| crystal | case | method | remark | formation energy at the electrode's Fermi level (against hcp Ti) [eV] |
|---|---|---|---|---|
| a Ti vacancy in a stack of amorphous HfO2 between TiN(001) electrodes | in the electrode's outer plane at interface 1, at a site bonded to 5 N + 1 O, 8.6×10¹³ per cm² | HSE | one site in one model; a hybrid's energy for a metal is a doubtful reference; not checked against measurements | 4.04 |